The (100) surface of ScPtCu [I4mm] (8.4 Å film) was studied in HSEsol, where its vacuum work function equals 3.89 eV.
Within HISS, Zn_Al (next to 4 Co and 4 Ti) in Al4Co2TaTi [P4mm, #99] (25% Zn substitution) is found to have a density of electronic states g(E) within roughly 0.4 eV on either side of the Fermi level of 0.426 states/eV per atom.
Pt2Se10Ta2Ti [Cm, #8] was studied in r2SCAN+D3(BJ), where its ΔEf equals -0.78 eV per atom.
Within DFT-HSE06, Li_i⁰ in Si5Sn [Cmc21, #36] (Sn-rich environment, 36 atoms per supercell) (remark: doubtful: it includes the strain energy of another functional's geometry) is found to have a formation energy E_f of 0.06 eV.
Hf4TiZr3 [Pmn21, #31] was studied in DFT-PBEsol, where its B0 equals 108 GPa.
Within DFT-HSE06, the (001) surface of HfPo [Fm-3m] (11.9 Å film) is found to have a density of electronic states g(E) within roughly 0.2 eV on either side of the Fermi level of 0.885 states/eV per atom.
A (110)-oriented surface of InSe4Sn3 [P4/mmm, #123] (d_slab = 8.9 Å) was studied in DFT-PBEsol, where its surface energy σ equals 0.30 J m⁻².
Al_Pt⁰ in AlCuPtTi [F-43m, #216] (32 atoms per supercell, pure elements as reference) was studied in vdW-DF3-opt1 (remark: doubtful: it includes the strain energy of another functional's geometry), where its formation energy E_f equals 2.27 eV.
A (010)-oriented surface of Fe2P2O7 (ferrous pyrophosphate) [C2/m, #12] (d_slab = 11.9 Å) was studied in DFT-r2SCAN (remark: doubtful: the cells may differ in a second way, such as a distortion that only some of them made, so their differences needn't come from the stated change), where its computed band gap Eg equals 0.67 eV.
Within DFT-r2SCAN, Na2SO3 (sodium sulfite) [P-3, #147] is found to have a unit-cell parameter a of 5.450 Å and a c of 6.053 Å. Experiment gives it a = 5.459, c = 6.165 Å.
Within DFT-PBEsol, Sc_Ca in BaCaTe4 [P4/nbm, #125] (substituted fraction x = 1/8) is found to have an energy of substitution of 0.77 eV.
La6Pd12PtZn4 [Amm2, #38] (middle impurity pair) was studied in DFT-r2SCAN, where its density of electronic states g(E) within roughly 0.4 eV on either side of the Fermi level equals 0.382 states/eV per atom and its defect–defect interaction energy (negative if attractive) equals 0.603 eV.